{"compound": "clean α-Al2O3(0001) surface", "system": "F atom (in F4W; bonded to W, and to Al of the surface; one of 2 alike) of the adsorbed product of the step WF5* → WF4* + F* (earlier: WF6 dissociates at its bond to F), surface concentration Γ = 0.73 nm⁻²", "method": "HSE06 ΔSCF on r²SCAN+rVV10 geometries", "remark": "not checked against measurements; the product may have lower forms", "core-level F 1s binding-energy shift (relative to F bonded to W in gaseous WF6) [eV]": -1.72}
{"compound": "GaF3(01-12) at its fivefold site", "system": "ligand transfer F* + SiCl3(CH3) → Cl* + SiFCl2(CH3), which hands Cl to a top Ga atom (originally bonded to 5 F), 2.01 nm² cell", "method": "HSE06-D3(BJ)//r²SCAN+rVV10", "remark": "r2SCAN+rVV10 missed its lab check on barriers", "activation barrier (from the adsorbed state) [eV]": 0.46, "transition-state energy (relative to the separated reactants) [eV]": -0.34, "reverse barrier (from the adsorbed products) [eV]": 0.91}
{"compound": "non-polar orthorhombic (Pbcn) HfO2 with Sc on 9.38% of the cation sites and V on 9.38% of the cation sites", "system": "stress-free, one quasi-random Hf26Sc3V3O64 cell", "method": "HSE06 on r²SCAN+rVV10 geometries", "remark": "not checked against measurements", "computed band gap (counting any defect levels) [eV]": 3.59}
{"compound": "Cl migration in bulk fcc Cu", "method": "RPBE", "remark": "the same calculation in r2SCAN missed its lab check", "migration barrier of the pair of substitutional Cl and a vacancy on Cu sites [eV]": 1.01}
{"compound": "gas-phase ligand exchange PtH(CH3)2Cp + SiH4 → PtH2(CH3)Cp + SiH3CH3", "method": "transition-state theory with Eckart tunneling on PW6B95-D3(BJ)//ωB97X-D3(BJ)", "remark": "not checked against measurements", "log10 of the rate constant in cm³ molecule⁻¹ s⁻¹ (100 °C, high-pressure limit)": -41.1, "log10 of the rate constant in cm³ molecule⁻¹ s⁻¹ (200 °C, high-pressure limit)": -35.4, "log10 of the rate constant in cm³ molecule⁻¹ s⁻¹ (300 °C, high-pressure limit)": -31.7, "log10 of the rate constant in cm³ molecule⁻¹ s⁻¹ (400 °C, high-pressure limit)": -29.1}
{"compound": "adsorbate-free MgO(100)", "system": "one impact of a neutral 35 eV Ar atom, perpendicular impact 0.1 Å from the topmost atom (O), trajectory 0.09 Å from O at the top and 0.10 Å from Mg at −2.1 Å relative to the top, substrate T = 0 K, at the time of greatest force on the projectile", "method": "r²SCAN+rVV10 on r²SCAN geometries", "remark": "not checked against measurements; one trajectory, not a mean", "potential energy (relative to the slab at rest and the projectile far away) [eV]": 12.14}
{"compound": "the gas-phase abstraction RuCl4 + CH3 → RuCl3 + CH3Cl", "method": "transition-state theory with Eckart tunneling on PBE0-D3(BJ)//ωB97X-D3(BJ)", "remark": "not checked against measurements; a ground state's spin is unsure; needs a change of spin, so may be far slower; another path, which needs no crossing of spins, may set the rate; overstated, as the saddle lies below the reactants", "log10 of the rate constant in cm³ molecule⁻¹ s⁻¹ (100 °C, quartet path, high-pressure limit)": -9.2, "log10 of the rate constant in cm³ molecule⁻¹ s⁻¹ (200 °C, quartet path, high-pressure limit)": -9.2, "log10 of the rate constant in cm³ molecule⁻¹ s⁻¹ (300 °C, quartet path, high-pressure limit)": -9.2, "log10 of the rate constant in cm³ molecule⁻¹ s⁻¹ (400 °C, quartet path, high-pressure limit)": -9.3}
{"compound": "β-Si3N4 (0001) facet functionalized with OH at 6.0/nm² and NH at 6.0/nm²", "system": "C atom (bonded to 3 H and C; 1.8 Å above the adsorbate-free surface's top heavy atom; one of 2 alike) of intact adsorbed GaEt3, surface concentration Γ = 0.67 nm⁻²", "method": "r²SCAN on r²SCAN+rVV10 geometries", "remark": "the surface is metastable, as it has a lower form", "Bader charge of C (ground state) [e]": 0.02, "Bader charge of C (with the core hole, counting its charge) [e]": -1.09, "adsorbate's gain of Bader electrons with the core hole (which overstates the charge transfer)": 0.06, "range of the initial-state C 1s shifts over the like atoms (highest less lowest) [eV]": 0.17}
{"compound": "a-In–Ga–Zn–O with cation ratio In:Ga:Zn = 1:4:1", "system": "O atom (bonded to 1 In and 2 Ga; 2.83 Å from the defect) at an O vacancy holding one H (charge +1; as H on metal; the missing O was bonded to 1 In and 3 Ga; nearest metals Ga at 1.9 Å, Ga at 2.1 Å, Ga at 2.5 Å, In at 2.5 Å and Ga at 3.2 Å)", "method": "r2SCAN", "remark": "not checked against measurements; a learned potential made the glass; without the cell's charged background, about 0.2 eV higher per unit of positive charge; with the core hole its sign may differ", "initial-state O 1s binding-energy shift (relative to its element's mean in the defect-free film) [eV]": 0.38, "initial-state O 1s binding-energy shift (relative to the same atom without the defect) [eV]": -0.10}
{"compound": "beta-gallium sesquioxide", "space_group": "C2/m, no. 12", "system": "O vacancy, 3-fold O site, two of its bonds to octahedral Ga, q = +2", "method": "HSE06 (partly with r²SCAN force constants) + T-matrix", "remark": "not checked against measurements; the defect's scattering is probably a little low; a charged defect's resonance can depend on the cell's size; a lower structure may have been missed; this charge state may not be the stable one", "lowest resonant phonon-scattering frequency (sharp or broad, from the scattering phase shifts) [THz]": 2.0}
{"compound": "a-In–Ga–Zn–O with cation ratio In:Ga:Zn = 2:3:1", "system": "O atom (bonded to 1 In, 1 Ga and 1 Zn; 3.62 Å from the defect) at an O vacancy holding one H (charge -1; as H on metal; the missing O was bonded to 1 In, 2 Ga and 1 Zn; nearest metals Zn at 1.6 Å, Ga at 2.0 Å, Ga at 2.1 Å, In at 2.5 Å and Ga at 2.9 Å)", "method": "r2SCAN", "remark": "such values missed their lab check; a learned potential made the glass; it may ionize in a larger cell; metals trap two of the electrons, and in HSE06 such forms are almost never as stable as charge +1", "quadrupole coupling C_Q of ¹⁷O [MHz]": 4.01, "field-gradient asymmetry η": 0.21}
{"compound": "BPSG with an atomic ratio B:P:Si = 3:2:14 (modeled as Si28B6P4O75)", "system": "one NH3 molecule, at one cell's bottleneck, in a ring of 9 Si, 1 B, 2 P and 12 O atoms, centred 2.25 Å from the nearest atom of the undisturbed glass, closest contact H to O 2.10 Å", "method": "r²SCAN+rVV10", "remark": "not checked against measurements; the glass is a bond-switching model; the barrier is only a lower bound for its path; a lower path may be missing", "barrier to permeation (highest point of the easiest path through the glass, relative to the free gas) [eV]": 0.08, "barrier to diffusion (highest point of the easiest path through the glass, relative to the lowest site) [eV]": 1.55, "zero-point correction to the barrier to permeation [eV]": 0.08}
{"compound": "organosilicate glass (SiCOH) with one methyl group to each Si (modelled as Si22C22O33H66)", "system": "reaction Si-CH3 + HBr → Si-Br + CH4 of one molecule with one Si-CH3 bond, at one 1.84 Å bond picked as typical, with the attacked Si bonded to O at 1.63, O at 1.63, O at 1.63 and C at 1.84 Å, and the leaving C to 3 H and 1 Si at angles of 111°, 111° and 111° to the bond, before the molecule comes", "method": "r²SCAN+rVV10", "remark": "the glass is a bond-switching model", "Bader charge of the attacked Si [e]": 3.16, "Bader charge of the leaving C [e]": -0.75}
{"compound": "4H-carborundum", "system": "O–B complex (O_{C}–B_{Si}), 4H polytype, charge 0, Cs symmetry, local vibrational mode: the only one, mostly of atoms other than the defect's B and O, in a phonon gap", "method": "PBEsol at r²SCAN's lattice", "remark": "its lab check passed, but had no case like this", "harmonic wavenumber [cm-1]": 707}
{"compound": "wurtzite BeO", "space_group": "P63mc", "system": "interstitial Ru, in the lowest form on its migration path", "method": "r2SCAN", "remark": "a rival form or path lies close; not checked against measurements", "relaxation volume (charge +1, Fermi level at the valence band top) [Å³]": 22.6, "relaxation volume (charge +1, Fermi level at the conduction band bottom) [Å³]": 30.5}
{"compound": "H loss from adsorbed CH3CH2OH to give CH2CH2OH* and H* on Ir(111) after preadsorption of 1.9 C5H5 per nm²", "system": "surface cell area 1.61 nm²", "method": "harmonic transition-state theory on RPBE//rev-vdW-DF2", "remark": "the layer has a lower arrangement that the search missed; the reactant is unbound in this method, so this means little", "log10 of the forward rate constant in s⁻¹ (200 °C)": 1.5, "log10 of the forward rate constant in s⁻¹ (300 °C)": 3.3, "log10 of the forward rate constant in s⁻¹ (400 °C)": 4.6}
{"compound": "Zn2SnO4 (P4122) with 12.5% of the Zn sites occupied by Ce (3.1×10²¹ cm⁻³)", "system": "periodically repeated neutral dopants, site with 4 O neighbors, r2SCAN lattice constants of the pristine host, no SOC", "method": "r2SCAN", "remark": "the same calculation in HSE06 missed its lab check", "computed change in the band gap on doping (between the host-like band edges) [eV]": 0.177}
{"compound": "NiSi", "space_group": "Pnma", "system": "cleavage on the (110) plane, MnP-type structure, axes b < a < c, a corrugated cut whose sides interlock by 0.40 Å, with Si outermost on both sides", "method": "r²SCAN+rVV10 on r²SCAN geometries", "remark": "not checked against measurements; this cut was chosen for its relaxed work, and a flat one may break fewer bonds", "rigid work of separation (both faces together, unrelaxed) [J/m²]": 5.25, "peak traction (in rigid separation, estimated at r2SCAN's peak opening) [GPa]": 30.1}
{"compound": "CH3CCHNCH3 adsorbed on Al/Cu-terminated θ-CuAl2(101)", "method": "rev-vdW-DF2", "remark": "this method missed its lab check; the surface itself rearranges", "formation energy (against CH4(g), NH3(g) and H2(g)) [eV]": 3.50}
{"compound": "Y,V-codoped polar orthorhombic ZrO2 (Pca2₁) with 6.25% Y and 6.25% V on the cation sites", "system": "fully relaxed (zero stress), one Zr28Y2V2O64 SQS realization, single ferroelectric domain, Voigt axes 1 ∥ long lattice vector and 3 ∥ P counted from fluorite", "method": "r2SCAN", "remark": "not checked against measurements; the polar phase is strongly distorted", "elastic constant C44 [GPa]": 62, "elastic constant C55 [GPa]": 32, "elastic constant C66 [GPa]": 73}
{"compound": "(31-44) twin boundary in hcp Ti", "method": "r2SCAN", "remark": "not checked against measurements; r2SCAN puts another bulk phase lower; may depend on the cell's size", "work of separation [J/m²]": 3.33}
{"compound": "clean Al(111) surface", "system": "Si atom (in Cl3Si; bonded to 3 Cl, and to Al of the surface) of the adsorbed product of the step SiCl4 → SiCl3* + Cl*, surface concentration Γ = 0.91 nm⁻²", "method": "PBEsol ΔSCF on r²SCAN+rVV10 geometries", "remark": "its lab check passed, but had no case like this; the product may have lower forms", "core-level Si 2p3/2 binding energy (from the Fermi level, calibrated to one measured line) [eV]": 101.51}
{"compound": "ScF3(100) at its fivefold site", "system": "reaction Sc* + 3 F* + 2 PEt3(g) → Sc vacancy + ScF3(PEt3)2(g) at a top Sc atom (originally bonded to 5 F), 1.62 nm² surface cell", "method": "r²SCAN+rVV10", "remark": "not checked against measurements; includes a rearrangement of the surface; the vacancy's form may be peculiar to r2SCAN+rVV10", "overall reaction energy per atom removed [eV]": 3.01}
{"compound": "glassy CaMgSi2O6", "system": "one triplet O2 molecule, at one cell's bottleneck, in a ring of 2 Ca, 1 Mg, 4 Si and 7 O atoms, centred 2.2 Å from the nearest atom of the undisturbed glass, closest contact O to O 2.40 Å, at the transition state", "method": "r²SCAN+rVV10", "remark": "a learned potential made the glass; bonds of the glass change; the search can miss sites where the gas takes an electron or reacts", "harmonic wavenumber of the guest with the glass held still (highest mode) [cm-1]": 1530, "harmonic wavenumber of the guest with the glass held still (2nd highest mode) [cm-1]": 280, "harmonic wavenumber of the guest with the glass held still (3rd highest mode) [cm-1]": 250, "harmonic wavenumber of the guest with the glass held still (4th highest mode) [cm-1]": 210, "harmonic wavenumber of the guest with the glass held still (5th highest mode) [cm-1]": 170}
{"compound": "TiB2 (titanium diboride)", "space_group": "P6/mmm, no. 191", "system": "vacancy-mediated Hf diffusion, Ti-site substitutional–vacancy pair, vacancy also on the Ti site", "method": "r2SCAN", "Bader charge of Hf (at the transition state) [e]": 1.70, "magnetic moment of Hf (at the transition state) [μB]": 0, "relaxation volume (at the transition state) [Å³]": 7.7, "shortest Hf-B distance (at the transition state) [Å]": 2.17, "shortest Hf-Ti distance (at the transition state) [Å]": 2.71}
{"compound": "HfZrO4 (hafnium zirconate)", "space_group": "Pc, no. 7", "system": "F–F complex (F_{O}–F_{O}), polar orthorhombic phase, Hf and Zr in alternate (001) planes, charge +1, spin 1/2, on the O site with 1 Hf and 2 Zr at a mean 2.11 Å and the O site with 2 Hf and 1 Zr at a mean 2.11 Å, about C1 symmetry, nucleus: Zr with 7 O at 2.06 to 2.26 Å, 3.42 Å from the atom with the most spin", "method": "HSE06", "remark": "hardly checked against measurements for such a metal; this charge is never the stable one; much of the isotropic part may be the PAW potential's error; the isotropic part is numerically unsure by about 3 MHz; the orbital term is left out, and may be large; the isotropic part lacks core polarization", "isotropic ⁹¹Zr hyperfine coupling a [MHz]": -16.2}
{"compound": "rhombohedral LaAlO3", "space_group": "R-3c", "system": "interstitial Mn, in the lowest form on its migration path", "method": "r2SCAN", "remark": "rough, as the host's stress is far from linear; a rival form or path lies close; not checked against measurements", "relaxation volume (charge +2, Fermi level at the valence band top) [Å³]": 18.2, "relaxation volume (charge +2, Fermi level at the conduction band bottom) [Å³]": 16.3}
{"compound": "wurtzite ZnS with 50% Mg on the cation sublattice", "system": "0 GPa, Zn24Mg24S48 quasirandom supercell, single configuration, one polar domain", "method": "PBEsol", "remark": "not checked against measurements", "piezoelectric constant d33 [pm/V]": 7.1, "piezoelectric constant d31 [pm/V]": -3.5, "piezoelectric constant d15 [pm/V]": -7.9, "piezoelectric constant d33,f of a clamped film (along c) [pm/V]": 4.11}
{"compound": "single Mn atom adsorbed on Ru(0001) at a biaxial strain of −3%", "method": "r²SCAN+rVV10", "remark": "not checked against measurements", "hopping diffusion barrier in the easiest direction [eV]": 0.117}
{"compound": "CaTiO3 (perovskite, 8 f.u. cell, 5 Sn in place of Ti)", "system": "stress-free P1 structure, one SQS configuration, axes of the pseudocubic cell with a ≤ b ≤ c", "method": "r²SCAN+rVV10", "remark": "this method missed its lab check", "soft-mode share of the ionic permittivity along c": 0.17}
{"compound": "normal Hf–O bond near the HfO2/GaAs interface on the (110) face", "system": "1.8 Å into the amorphous HfO2 from interface 1, the upper (110) face of GaAs against HfO2, total charge 0, reaction: Hf-O + H2 → Hf-H + H-O", "method": "HISS + transition-state theory with a kT/h prefactor", "remark": "one path at one site in one model; the products have a lower arrangement; not checked against measurements", "log10 of the zero-point-corrected reverse rate per second (at 125 °C)": 9.6, "log10 of the zero-point-corrected reverse rate per second (at 400 °C)": 11.2}
{"compound": "single quintuple layer of AlGaTe3 in the α-In2Se3 type with Te-Al-Te-Ga-Te atomic sheets from the bottom", "system": "polar start, lower cation fourfold and upper cation sixfold coordinated, relaxed", "method": "r2SCAN", "remark": "not checked against measurements; the polar form is unstable; another form is lower than the polar one", "computed band gap [eV]": 0.42}